First-principles data

- W2Mo (#164): PBEsol, fully quasi-harmonic full-QHA αV/3 at 300 K (PBEsol) 4.7 ×10⁻⁶ K⁻¹
- PrPd2Hg4Tl3 (#119): DFT (PBEsol) full-QHA αV/3 at 300 K (PBEsol) 22.0 ×10⁻⁶ K⁻¹, fraction of the positive contribution to thermal expansion canceled by modes with negative Grüneisen parameters at 300 K (PBEsol) 1 %
- Gd3B2N4 (Immm): DFT (PBEsol) full-QHA αV/3 at 300 K (PBEsol) 8.5 ×10⁻⁶ K⁻¹, fraction of the positive contribution to thermal expansion canceled by modes with negative Grüneisen parameters at 300 K (PBEsol) 0.0 %
- MgVFe4Si2 (#123): DFT (PBEsol) full-QHA αV/3 at 300 K (PBEsol) 8.9 ×10⁻⁶ K⁻¹, PBEsol percentage of the other modes' thermal expansion cancelled at 300 K by phonons that stiffen on expansion 0.0 %
- B1 YbTe: DFT (PBEsol) full-QHA αV/3 at 300 K (PBEsol) 16.9 ×10⁻⁶ K⁻¹, PBEsol percentage of the other modes' thermal expansion cancelled at 300 K by phonons that stiffen on expansion 0.0 %
- NdScNiAs2 (#186): DFT (PBEsol) full-QHA αV/3 at 300 K (PBEsol) 11.0 ×10⁻⁶ K⁻¹, PBEsol percentage of the other modes' thermal expansion cancelled at 300 K by phonons that stiffen on expansion 0.0 %
- NaCdSb (F-43m): PBEsol, fully quasi-harmonic full-QHA αV/3 at 300 K (PBEsol) 23.3 ×10⁻⁶ K⁻¹
- rock-salt ScBi: PBEsol, fully quasi-harmonic full-QHA αV/3 at 300 K (PBEsol) 12.6 ×10⁻⁶ K⁻¹